Simulation summary

C7H9N (Fdd2), at 1 GPa by r²SCAN+D3(BJ) -> calculated E_g 4.15 eV
C1 Te2 (Cmce, #64) by r²SCAN+D3(BJ) -> calculated E_g 0.66 eV
Co1 S1 (P42/mmc, #131) by MS0 -> calculated E_g 0.00 eV
Mn1 O6 Ra1 W1 (P312, #149), at 6 GPa by DFT (PBEsol) -> calculated E_g 1.42 eV
Sc2Pb (P4/nmm) by hybrid DFT (HSE06) -> calculated E_g 0.00 eV
As2 Cs3 K3 (R-3m, #166) by vdW-DF-cx -> calculated E_g 0.00 eV
Sn1 Te2 (P21/c, #14) by DFT (LDA) -> calculated E_g 0.29 eV
SiNH6F (R3m), at 2 GPa by GLLB-SC -> calculated E_g 9.06 eV
Ag1 Al2 Ba1 (R-3m, #166), on the lattice of BaAgZn2 by hybrid DFT (HSE06) -> calculated E_g 0.00 eV
trirutile-type Li2TiF6, +2.4% biaxial strain in the (100) plane, other dimensions held by hybrid DFT (HSE06) -> calculated E_g 6.68 eV
Ag1 Se2 Y1 (C2/m, #12), +3% biaxial strain in the (100) plane, other dimensions held by hybrid DFT (HSE06) -> calculated E_g 2.67 eV
O3 Pd1 Te1 (P21/m, #11) by evGW0@PBEsol -> calculated E_g 1.61 eV
Be3Zn3S4Te2 (P3m1), -1.5% biaxial strain in the (0001) plane by hybrid DFT (HSE06) -> calculated E_g 2.33 eV
Ni3 W1 (P63/mmc, #194) by WC -> calculated E_g 0.00 eV
Cu2 Nb1 Ta3 W2 (Pmm2, #25) by hybrid DFT (HSE06) -> calculated E_g 0.00 eV
scheelite LiLuF4, started as I41/a by LDA+SOC -> calculated E_g 6.53 eV; vs observed: band gap 11.0 eV (scheelite)
Al4 Hf2 Zr1 (I4/mmm, #139) by DFT (r2SCAN) -> calculated E_g 0.00 eV
HfFe2Al (Fm-3m), +2% uniaxial strain along [110] by rVV10 -> calculated E_g 0.00 eV
O5 Sn1 W1 (C2, #5), +2% uniaxial strain along [010] by GW (G0W0 from HSE06) -> calculated E_g 4.40 eV
C8H7NO2 (P21), at 0.5 GPa by r²SCAN+D3(BJ) -> calculated E_g 2.81 eV
C8H6O2 (P21/c, #14) by TPSSh -> calculated E_g 3.54 eV
Al4 S4 Se1 Te1 (C2/m, #12), on the lattice of Ga4S4SeTe by DFT (LDA) -> calculated E_g 0.00 eV
Ti3Mo5 (P4/mmm) by OFR2 -> calculated E_g 0.00 eV
Lu2AlSi2 (Immm) by hybrid DFT (HSE06) -> calculated E_g 0.00 eV